Calculated properties

Ba9Bi4C6H6Te4I5F17 [P3, No. 143] | HSE06 | computed smallest direct gap 1.74 eV
α-potassium lutetium tungstate | HSE06 | computed smallest direct gap 5.10 eV
Mo2SiS6 [P-3m1, No. 164] | HSE06 | computed smallest direct gap 1.98 eV
RaSrCu4O8 [Pmmm, No. 47] | HSE06 | computed smallest direct gap 2.90 eV | mass per unit volume 5.36 g/cm3 | energy above the convex hull of competing phases 8 meV per atom
Bi3SbS6 [R3] | HSE06 | computed smallest direct gap 1.66 eV
Be2Ga4Sn2GeO14 [P1, No. 1] | HSE06 | computed smallest direct gap 4.33 eV | mass per unit volume 6.14 g/cm3 | energy above the convex hull of competing phases 17 meV per atom
Cs2W3Mo3Se3S3 [P-6, No. 174] | r²SCAN+rVV10 | computed smallest direct gap 0.44 eV
CoMoO3(SeO3)·H2O [P-1] | r²SCAN+U | computed smallest direct gap 2.73 eV
Li2CuVO4 [Pmn21, No. 31] | HSE06 | computed smallest direct gap 3.12 eV | mass per unit volume 3.64 g/cm3 | energy above the convex hull of competing phases 22 meV per atom
Rb3CuO2 [P41212, No. 92] | r²SCAN+U | computed smallest direct gap 2.09 eV | computed E_gap with SO coupling 2.09 eV
Sm3CuGeS7 [P63, No. 173] | HSE06 (remark: 4f levels left out) | computed smallest direct gap 2.89 eV
BeHfN2 [P3m1] | HSE06 | computed smallest direct gap 3.90 eV